DFT results

According to r2SCAN, K2MgI4 [Cmmm] has a heat of formation of -1.60 eV per atom.